GGA-PBEsol gives RbLiTa2O6 (Pmm2) (+2% uniaxial strain along [100]) (remark: doubtful) a reciprocal of the direction-averaged inverse hole effective mass of 1.750 mₑ.